{"formula": "Au1 Mg4 Sc5", "sg": "P4/mmm, no. 123", "case": "neutral Au vacancy, 40-atom cell", "xc": "r²SCAN", "average displacement of first-nearest-neighbor atoms away from the defect site [angstrom]": -0.047, "largest host-atom relaxation distance [angstrom]": 0.054}
{"formula": "Cu3 Zn1", "sg": "C2/m, no. 12", "case": "neutral Cu-on-Zn antisite defect, 32-atom cell", "xc": "r²SCAN", "average displacement of first-nearest-neighbor atoms away from the defect site [angstrom]": -0.015, "largest host-atom relaxation distance [angstrom]": 0.017}
{"formula": "Cd6 Hg1 S4 Se3", "sg": "R3m, no. 160", "case": "neutral Hg-on-S antisite defect (site 1 of 4), 42-atom cell", "xc": "r²SCAN", "average displacement of first-nearest-neighbor atoms away from the defect site [angstrom]": 0.247, "largest host-atom relaxation distance [angstrom]": 0.457}
{"formula": "C4 Mo3 Ta3", "sg": "P4mm, no. 99", "case": "neutral Mo vacancy (site 1 of 3), 40-atom cell", "xc": "r²SCAN", "average displacement of first-nearest-neighbor atoms away from the defect site [angstrom]": -0.100, "largest host-atom relaxation distance [angstrom]": 0.189}
{"formula": "Mo2 Nb1 Se8 Ti1", "sg": "Pmm2, no. 25", "case": "neutral Se vacancy (next to 2 Mo and 1 Ti), 24-atom cell", "xc": "r²SCAN+rVV10", "average displacement of first-nearest-neighbor atoms away from the defect site [angstrom]": 0.213, "largest host-atom relaxation distance [angstrom]": 0.562}
{"formula": "Ca6 O1 Sn2", "sg": "P3̄m1, no. 164", "case": "neutral Ca vacancy, 27-atom cell", "xc": "r²SCAN", "average displacement of first-nearest-neighbor atoms away from the defect site [angstrom]": 0.173, "largest host-atom relaxation distance [angstrom]": 0.302}
{"formula": "Cs2 H6 Si1", "sg": "Fm3̄m, no. 225", "case": "neutral Si vacancy, 36-atom cell", "xc": "r²SCAN", "average displacement of first-nearest-neighbor atoms away from the defect site [angstrom]": -0.156, "largest host-atom relaxation distance [angstrom]": 2.309}
{"formula": "Ca8As5P", "sg": "I-4", "case": "neutral Ca vacancy (site 1 of 2), 28-atom cell", "xc": "r²SCAN", "average displacement of first-nearest-neighbor atoms away from the defect site [angstrom]": 0.017, "largest host-atom relaxation distance [angstrom]": 1.774}
{"formula": "ordered Ge₀.₆₂₅Si₀.₃₇₅", "sg": "Pm, no. 6", "case": "neutral Si vacancy (site 2 of 3), 32-atom cell", "xc": "r²SCAN", "average displacement of first-nearest-neighbor atoms away from the defect site [angstrom]": -0.188, "largest host-atom relaxation distance [angstrom]": 0.293}
{"formula": "LiInW2O8", "sg": "C2/c", "case": "neutral O vacancy (site 3 of 4), 48-atom cell", "xc": "HSE06", "average displacement of first-nearest-neighbor atoms away from the defect site [angstrom]": -0.184, "largest host-atom relaxation distance [angstrom]": 0.677}
{"formula": "B1 Ga4 In1 P6", "sg": "P3m1, no. 156", "case": "neutral Ga-on-In antisite defect, 48-atom cell", "xc": "r²SCAN", "average displacement of first-nearest-neighbor atoms away from the defect site [angstrom]": -0.130, "largest host-atom relaxation distance [angstrom]": 0.185}
{"formula": "Al3 In2 P2 Sb3", "sg": "Cm, no. 8", "case": "neutral In vacancy (next to 4 P), 30-atom cell", "xc": "r²SCAN", "average displacement of first-nearest-neighbor atoms away from the defect site [angstrom]": -0.029, "largest host-atom relaxation distance [angstrom]": 0.223}
{"formula": "Mg5 Pd1", "sg": "P4/mmm, no. 123", "case": "neutral Mg-on-Pd antisite defect, 24-atom cell", "xc": "r²SCAN", "average displacement of first-nearest-neighbor atoms away from the defect site [angstrom]": 0.133, "largest host-atom relaxation distance [angstrom]": 0.133}
{"formula": "Ga1 Mg1 Pd2", "sg": "Fm3̄m, no. 225", "case": "neutral Ga vacancy, 32-atom cell", "xc": "r²SCAN", "average displacement of first-nearest-neighbor atoms away from the defect site [angstrom]": 0.054, "largest host-atom relaxation distance [angstrom]": 0.066}
{"formula": "Cu8 Sb1", "sg": "I4/mmm, no. 139", "case": "neutral Cu vacancy (next to 11 Cu and 1 Sb), 27-atom cell", "xc": "r²SCAN", "average displacement of first-nearest-neighbor atoms away from the defect site [angstrom]": -0.025, "largest host-atom relaxation distance [angstrom]": 0.232}
{"formula": "HfGe4SiN8", "sg": "R3m", "case": "neutral N vacancy (next to 4 Ge), 28-atom cell", "xc": "r²SCAN", "average displacement of first-nearest-neighbor atoms away from the defect site [angstrom]": 0.020, "largest host-atom relaxation distance [angstrom]": 0.076}
{"formula": "Al1 Cr1 Ga2 O6", "sg": "R3, no. 146", "case": "neutral Ga vacancy (site 1 of 2), 40-atom cell", "xc": "r²SCAN", "average displacement of first-nearest-neighbor atoms away from the defect site [angstrom]": 0.137, "largest host-atom relaxation distance [angstrom]": 0.174}
{"formula": "Pt1 Rh2 Sn1", "sg": "P4/mmm, no. 123", "case": "neutral Sn vacancy, 32-atom cell", "xc": "r²SCAN", "average displacement of first-nearest-neighbor atoms away from the defect site [angstrom]": -0.044, "largest host-atom relaxation distance [angstrom]": 0.066}
{"formula": "C6 Nb1 Si3 Ti2", "sg": "P3m1, no. 156", "case": "neutral Nb-on-Si antisite defect (site 1 of 3), 48-atom cell", "xc": "r²SCAN", "average displacement of first-nearest-neighbor atoms away from the defect site [angstrom]": 0.112, "largest host-atom relaxation distance [angstrom]": 0.114}
{"formula": "Ca1 Co4 La1", "sg": "F4̄3m, no. 216", "case": "neutral Co-on-Ca antisite defect, 24-atom cell", "xc": "r²SCAN", "average displacement of first-nearest-neighbor atoms away from the defect site [angstrom]": -0.070, "largest host-atom relaxation distance [angstrom]": 0.175}
{"formula": "H1 N1 Ra1", "sg": "I4mm, no. 107", "case": "neutral Ra vacancy, 24-atom cell", "xc": "r²SCAN", "average displacement of first-nearest-neighbor atoms away from the defect site [angstrom]": -0.327, "largest host-atom relaxation distance [angstrom]": 1.110}
{"formula": "Mn3 Si1", "sg": "Pmmn, no. 59", "case": "neutral Mn-on-Si antisite defect, 32-atom cell", "xc": "r²SCAN", "remark": "doubtful: the cell may not be fully relaxed", "average displacement of first-nearest-neighbor atoms away from the defect site [angstrom]": 0.023, "largest host-atom relaxation distance [angstrom]": 0.053}
{"formula": "Hf1 Ni2 Si3 Ti2", "sg": "Pm, no. 6", "case": "neutral Ni vacancy (3-fold site), 32-atom cell", "xc": "r²SCAN", "average displacement of first-nearest-neighbor atoms away from the defect site [angstrom]": -0.150, "largest host-atom relaxation distance [angstrom]": 0.548}
{"formula": "As2 Nb5 Si1", "sg": "C2/c, no. 15", "case": "neutral Nb-on-As antisite defect, 32-atom cell", "xc": "r²SCAN", "average displacement of first-nearest-neighbor atoms away from the defect site [angstrom]": 0.043, "largest host-atom relaxation distance [angstrom]": 0.177}